| Crystal | Symmetry | System | Method | Remark | Result |
|---|---|---|---|---|---|
| tetragonal Al6 Sr1 Zn2 | #123 | - | r²SCAN+SOC | doubtful | mean density of states in a window of roughly ±0.4 eV centred on EF 0.382 states/eV per atom |
| tetragonal Ba1 Ge3 Mg4 | #123 | - | HISS | - | mean density of states in a window of roughly ±0.4 eV centred on EF 0.091 states/eV per atom |
| cubic Al1 Fe2 Mn1 | #216 | neutral aluminum-on-manganese antisite defect, 32-atom simulation cell | r²SCAN | - | mean density of states in a window of roughly ±0.4 eV centred on EF 0.919 states/eV per atom; spin polarisation in the vicinity of the Fermi level -3.66 % |
| hexagonal Mo2 Nb1 Te8 W1 | #187 | substitutional selenium on the tellurium site (site 1 of 4), substitution level 1/32 | LDA | doubtful: the cells may differ in a second way, such as a distortion that only some of them made, so their differences needn't come from the stated change | mean density of states in a window of roughly ±0.4 eV centred on EF 0.323 states/eV per atom |
| Pd5CuSe8 | I-4m2 | neutral Se vacancy (next to 1 Cu and 3 Pd), 28-atom cell | r²SCAN | - | mean density of states in a window of roughly ±0.4 eV centred on EF 0.474 states/eV per atom |
| 1T-NbTe2 | P-3m1 | - | r²SCAN+rVV10 | - | mean density of states in a window of roughly ±0.4 eV centred on EF 0.560 states/eV per atom |
| tetragonal Cr1 Ga1 Rh6 | #123 | neutral gallium-on-rhodium antisite defect (next to 4 Ga and 8 Rh), 32-atom simulation cell | rMS-RPBEl | - | mean density of states in a window of roughly ±0.4 eV centred on EF 0.878 states/eV per atom; spin polarisation in the vicinity of the Fermi level 15.88 %; total spin magnetic moment of the cell 4.635 μB; maximum local spin moment 2.030 μB |
| RuCo5Al6 | C2/m | Ir substituting for Co (site 1 of 3), 1 in 15 | BEEF-vdW | - | mean density of states in a window of roughly ±0.4 eV centred on EF 0.329 states/eV per atom |
| cubic Rh3 V1 | #221 | substitutional gold on the rhodium site, substitution level 1/24 | r²SCAN | - | mean density of states in a window of roughly ±0.4 eV centred on EF 0.720 states/eV per atom |
| hexagonal Ga1 In2 Mg6 | #189 | - | revTPSS | doubtful | mean density of states in a window of roughly ±0.4 eV centred on EF 0.324 states/eV per atom |
| monoclinic C1 Ge7 Si8 | #8 | substitutional boron on the silicon site (site 6 of 6), substitution level 1/24 | GGA-PBEsol | - | mean density of states in a window of roughly ±0.4 eV centred on EF 0.108 states/eV per atom |
| tetragonal Al1 La2 Mg1 | #123 | - | LDA | - | mean density of states in a window of roughly ±0.4 eV centred on EF 0.842 states/eV per atom |